DFT results

* PdZnAl6 [Pmmm], neutral Al vacancy (site 1 of 3), 32-atom cell, from the pure elements: DFT (PBEsol) formation enthalpy 1.0 eV
* In₂Bi [P6₃/mmc], neutral V(In) (11-fold site), 36-site supercell, μ_In at the In-rich limit: PET-OMAD-S (machine-learned potential) formation enthalpy 0.5 eV
* Ga₂NP [R3m], neutral Ga(P), 28-atom supercell, referenced to the pure elements: DFT (PBE) formation enthalpy 2.2 eV
* Zr₂CN [P4/mmm], neutral V(N), 32-atom supercell, referenced to the pure elements: DFT (r2SCAN) formation enthalpy 3.9 eV
* BaSrRu2O6 [Amm2], neutral O interstitial, 30-atom cell, from the pure elements: DFT-LDA (remark: doubtful: it includes the strain energy of another functional's geometry) formation enthalpy 0.5 eV
* NiTeSe [P3m1], neutral Se vacancy, 27-atom cell, from the pure elements: r2SCAN+D3(BJ) formation enthalpy 1.3 eV
* TeSe₅ [P1], neutral V(Se) (site 2 of 5), 30-site supercell, μ_Se at the Se-rich limit: PBE+D3(BJ) (remark: doubtful: it includes the strain energy of another functional's geometry) formation enthalpy 1.2 eV
* WMoSe₃Te [P3m1], neutral V(Se) (site 1 of 3), 24-atom supercell, referenced to the pure elements: r2SCAN+D3(BJ) formation enthalpy 3.6 eV